First-principles data

Calculations on the neutral Sn vacancy (14-fold site) in tetragonal Nb₄Sn₃ (I4/mmm) (supercell size: 35 atoms) with r2SCAN meta-GGA yield a near-Fermi-level density of states (DOS, window half-width ≈ 0.4 eV) of 0.596 states/eV per atom. Calculations on K4Ca4As3P (I4mm) with MS0 (remark: doubtful: it includes the strain energy of another functional's geometry) yield a ΔH_mix relative to KCaAs (P4/nmm) and KCaP (P4/nmm) of 0.860 meV/atom.